At the hybrid DFT (HSE06) level, Ta at the Al position (Ta(Al)) (site 5 of 5) in tetragonal TiAl3 in I4/mmm (with 4.17% tantalum) shows an average DOS within approximately ±0.4 eV of the Fermi level of 0.302 states/eV per atom. At the DFT-LDA level, cubic TaMn4Zn in F-43m shows an average DOS within approximately ±0.4 eV of the Fermi level of 1.287 states/eV per atom. According to DFT (r2SCAN), Au at the W position (Au(W)) in tetragonal WV2O6 in P4_2/mnm (1 in every 4 substituted) has an average DOS within approximately ±0.4 eV of the Fermi level of 0.298 states/eV per atom, a spin polarization near the Fermi level of 91.59 %, a total spin magnetic moment of the cell of 11 Bohr magnetons and a largest atomic spin magnetic moment of 1.493 Bohr magnetons. According to OFR2, Ag substituting for Au in SrAuP in P-6m2 (25% Ag) has an average DOS within approximately ±0.4 eV of the Fermi level of 0.221 states/eV per atom. According to r²SCAN+D3(BJ), a neutral Zr-on-Hf antisite in Hf2Zr5NbN8 in P2/m (32-atom cell) has an average DOS within approximately ±0.4 eV of the Fermi level of 0.309 states/eV per atom. At the DFT (r2SCAN) level, Cu at the Co position (Cu(Co)) in orthorhombic ZrCoZn4 in Pmma (with 12.5% copper) shows an average DOS within approximately ±0.4 eV of the Fermi level of 0.469 states/eV per atom. At the BEEF-vdW level, orthorhombic TaAuZn2 in Cmmm shows an average DOS within approximately ±0.4 eV of the Fermi level of 0.394 states/eV per atom. At the DFT (r2SCAN) level, neutral Hf on the Ni site (Hf(Ni)) in tetragonal Hf4NiGe in I422 (24-site supercell) shows an average DOS within approximately ±0.4 eV of the Fermi level of 0.945 states/eV per atom.